## In7PAs6 (R3m)
GFN1-xTB (tight binding) results
volume per atom: 27.9 A^3/atom